Calculated properties

Q: What does r2SCAN meta-GGA give for GaCoHf [#189]?
A: The calculated band gap is 0.0 eV.